DFT results

Cl diffusion along the Σ19 (116)[1-10] symmetric tilt grain boundary in bcc Mo
functional: DFT-PBEsol
remark: the same calculation in r2SCAN missed its lab check
diffusion activation energy along [1-10], including any defect formation: 1.28 eV
diffusion activation energy along [33-1], including any defect formation: 3.18 eV
activation energy in the easiest direction minus the bulk value: -1.88 eV
lowest grain-boundary diffusion activation energy relative to bulk, including the segregation energy: -4.80 eV